Simulation summary

With GGA-PBE, we obtain for the (100) surface of YCuCoP2 [I-4m2] (7.7 Å film) a workfunction of 3.82 eV.

With GGA-PBE, we obtain for the (110) surface of chalcopyrite magnesium silicon arsenide (4.2 Å thick film) an IP of 5.38 eV.